Computed values

[HSE06] bismuth manganese oxide Bi5Mn7O18 in #2: calculated lowest direct bandgap = 1.87 eV